DFT results

Calculations on a supported In_6 cluster on bare α-Al2O3(0001) (most stable horizontal arrangement) with r²SCAN+rVV10 (remark: the flat form isn't level) yield a closest In···In contact within the cluster of 2.83 Å, a shortest interatomic distance to O in the surface of 2.29 Å, a qB(cluster) of 1.13 e, a sum of the Hirshfeld spin moments of the cluster atoms of 0.0 μB and a binding energy of the cluster to the surface, relative to the free cluster in the same frozen geometry (positive if bound) of 6.44 eV.